Computed values

r2SCAN run on CuSbSe₂ (#156) finished: electron effective mass = 0.23 m0
r2SCAN run on ScTlCs₂I₆ (#225) finished: electron effective mass = 5.23 m0